Simulation summary

| Compound | System | Functional | Remark | Impurity segregation energy with respect to the substitutional position in bulk Mo (negative = attractive) [eV] |
|---|---|---|---|---|
| W at the Σ19 (116)[1-10] symmetric tilt grain boundary in bcc Mo | substituting for Mo 3.1 Å from the boundary plane, one solute atom per 0.61 nm² | r2SCAN meta-GGA | this method missed its lab check | 0.02 |